{"formula": "ZnTe", "sg": "F-43m", "case": "W substituting for Zn, 1 in 16", "experiment": "undoped ZnTe (F-43m): band gap = 2.26 eV (298 K)", "xc": "DD-r2SCANH", "calculated widest gap near the Fermi level [eV]": 1.403, "calculated gap between filled and empty levels [eV]": 1.403}
{"formula": "NbRhNi", "sg": "Amm2", "case": "(010) facet, slab thickness = 7.2 Å", "xc": "mBEEF", "remark": "doubtful: it includes the strain energy of another functional's geometry", "surface energy [J/m²]": 2.50}
{"formula": "Mg3WN3", "sg": "Cmcm", "xc": "r²SCAN", "formation energy [eV per atom]": -0.77}
{"formula": "Ra2FeTaO6", "sg": "Fm-3m", "case": "neutral missing iron atom (VFe), 40 atoms/cell", "xc": "r²SCAN", "remark": "not the ground state; doubtful: the moment doesn't fit the electron count, so bands are partly filled on this k-mesh", "net spin moment of the cell [μB]": 14.3, "largest spin moment on one atom [μB]": 3.823}
{"formula": "Ca2Mg3Pd", "sg": "R-3m", "case": "zinc substituting for magnesium (ZnMg), 8.33% Zn doping", "xc": "WC", "density of states within about 0.4 eV of the Fermi level [states/eV per atom]": 0.632}
{"formula": "RhNi3", "sg": "P63/mmc", "case": "(0001) facet, slab thickness = 6.1 Å", "xc": "v2-sregTM", "work function [eV]": 5.11}
{"formula": "HfZrBi", "sg": "I4mm", "case": "(110) surface, 10.6 Å film", "xc": "r²SCAN", "mean distance to the nearest neighbour [Å]": 3.005, "distance between the film's outermost nuclei [Å]": 8.655, "shortest distance between two atoms [Å]": 2.959}
{"formula": "Na2YScSe4", "sg": "P2/m", "case": "neutral yttrium-on-sodium antisite defect (YNa) (site 1 of 2), 32 atoms/cell", "xc": "r²SCAN", "mean outward shift of the defect site's first shell of neighbours [Å]": -0.114, "largest shift of a host atom [Å]": 0.138}
{"formula": "Ca3Pt7Al2", "sg": "C2/m", "case": "neutral missing calcium atom (VCa) (20-fold site), 36 atoms/cell", "xc": "BLYP", "density of states within about 0.4 eV of the Fermi level [states/eV per atom]": 0.433}
{"formula": "Nb6WRh", "sg": "I4/mmm", "case": "(100) facet, slab thickness = 4.6 Å", "xc": "rev-vdW-DF2", "density of states within about 0.2 eV of the Fermi level [states/eV per atom]": 1.314}
{"formula": "IrSbTe", "sg": "Pca21", "experiment": "IrSbTe (pyrite type, P213): density = 11.2 g/cm³ (298 K, ordered, X-ray density)", "xc": "HSE06", "density [g/cm³]": 11.17, "mean distance to the nearest neighbour [Å]": 2.647, "lattice constant a [Å]": 6.402, "lattice constant b [Å]": 6.410, "lattice constant c [Å]": 6.399, "mean distance from Sb to its 4 nearest neighbours [Å]": 2.677}
{"formula": "MgPt5As", "sg": "P4/mmm", "case": "cadmium substituting for magnesium (CdMg), 1 out of 4", "xc": "PBEsol", "substitution energy [eV]": 1.76}